Formula  Symmetry  Case  Method  Remark  Energy of formation [eV]
Mg4Ag3Sn  R-3m  neutral Mg-on-Sn antisite, 32-atom cell, from the pure elements  HSE06  doubtful: it includes the strain energy of another functional's geometry  0.29